Computed values

Q: What does DFT (PBEsol) give for Y4Zn3Sn (space group R-3m, no. 166)?
A: The ΔE_f is -0.48 eV per atom.

Task: estimate the r2SCAN meta-GGA result for Rh3Si (space group I4/mcm, no. 140).
Answer: unit-cell edge length a 5.178 Å, c-axis length 7.955 Å, mass per unit volume 10.49 g/cm³, mean NN distance 2.450 Å and minimum atomic pair distance r_min 2.403 Å

Q: What does HSE06 hybrid DFT give for a (100)-oriented Au6Ag2Zn3 surface (space group C2/m, no. 12) (4.6 Å film) (remark: doubtful: it includes the strain energy of another functional's geometry)?
A: The surface energy γ is 0.95 J m⁻².

Task: estimate the DFT-LDA result for a (010)-oriented MgVO3 surface (space group Cmcm, no. 63) (20.3 Å film).
Answer: VBM depth below vacuum 4.51 eV

Q: What does HISS+SOC give for the (010) surface of In2Au2Sn (space group P21/m) (7.1 Å film)?
A: The calculated band-gap energy is 0.00 eV.

Task: estimate the rVV10+U result for Mo substituting for Ti in Ba2TiFeO6 (space group Fm-3m) (1 in 4).
Answer: DOS within ~0.4 eV of E_F 0.321 states/eV per atom, spin polarization P close to the Fermi level 32.99 %, total spin moment m_s of the cell 18.07 μ_B and maximum local spin moment 4.101 μ_B

Q: What does PET-OMAD-S (machine-learned potential) give for AuAlSe2 (space group I-42d, no. 122)?
A: The Γ-point frequency of the computational cell's topmost phonon branch is 336.6 cm-1.

Task: estimate the DFT (PBEsol) result for a (110)-oriented CaSc4Pd5 surface (space group P4/mmm, no. 123) (4.7 Å film).
Answer: surface energy γ 1.18 J m⁻²

Task: estimate the rev-vdW-DF2 result for ordered ZrS0.5Se1.5 (space group P-1, no. 2).
Answer: unit-cell edge length a 6.658 Å, lattice constant b 7.480 Å, c-axis length 7.481 Å, mass per unit volume 4.928 g/cm³, mean NN distance 2.621 Å and average distance from Zr to its 6 nearest neighbors 2.664 Å

Task: estimate the r2SCAN meta-GGA result for the (010) surface of CdZnS2 (space group Pmc21) (6.9 Å film).
Answer: surface energy γ 0.45 J m⁻²

Task: estimate the r2SCAN meta-GGA result for molybdenum substituting for platinum (MoPt) in cooperite (PtS) (1 in 16) (remark: doubtful: the cell's symmetry or starting geometry may have kept it from a lower structure).
Answer: ΔE_sub 2.43 eV

Task: estimate the DFT (PBEsol) result for the (100) surface of V3C (space group Pmmn) (4.1 Å film).
Answer: calculated band-gap energy 0.00 eV

Q: What does HSE12s give for the (100) surface of CrRh2Co (space group I4/mmm) (7.4 Å film)?
A: The calculated band-gap energy is 0.00 eV.

Q: What does r²SCAN+SOC give for Mg4Bi3 (space group I-43d, no. 220)?
A: The DOS within ~0.4 eV of E_F is 0.393 states/eV per atom.

Task: estimate the HSE06 hybrid DFT result for a neutral La-on-Bi antisite (site 1 of 2) in LaBi2AlO6 (space group R3) (30-atom cell, from the pure elements) (remark: doubtful: it includes the strain energy of another functional's geometry).
Answer: defect formation energy -5.81 eV

Task: estimate the HSEsol result for copper substituting for zinc (CuZn) in TiZnIn2 (space group P4/mmm, no. 123) (1 in 8).
Answer: DOS within ~0.4 eV of E_F 0.265 states/eV per atom

Task: estimate the mBEEF result for a neutral In vacancy (site 1 of 2) in Mg7In4Sn (space group P-3m1) (48-atom cell).
Answer: DOS within ~0.4 eV of E_F 0.355 states/eV per atom

Q: What does r2SCAN meta-GGA give for a neutral chromium antisite on the aluminum site (CrAl) in MnCrAlO4 (space group Imma, no. 74) (28-atom cell, from the pure elements) (remark: doubtful)?
A: The defect formation energy is 2.09 eV.

Task: estimate the r2SCAN meta-GGA result for BaY2O4 (space group Cmcm).
Answer: unit-cell edge length a 3.429 Å, lattice constant b 11.31 Å and c-axis length 11.41 Å

Q: What does r2SCAN meta-GGA give for CaMg5AlIn (space group C2/c, no. 15) (remark: doubtful)?
A: The DOS within ~0.4 eV of E_F is 0.315 states/eV per atom.

Task: estimate the DFT (PBEsol) result for Be substituting for Sn in alpha-PbO2-type SnO2 (space group Pbcn) (1 in 8).
Answer: total spin moment m_s of the cell 2 μ_B and maximum local spin moment 0.516 μ_B

Task: estimate the HSE06 hybrid DFT result for a (110) film of ZrRhCuIn (about 9 Å thick, with Co for the outermost Cu).
Answer: DOS within ~0.2 eV of E_F 0.479 states/eV per atom

Q: What does HSE06 hybrid DFT give for a (101) film of HfTiSi (about 10 Å thick (on the ordered crystal's own axes))?
A: The calculated band-gap energy is 0.00 eV.

Q: What does HSE12 give for a (10-10)-oriented Sc2HfB6 surface (space group P6/mmm, no. 191) (9.4 Å film)?
A: The work function Φ is 3.81 eV.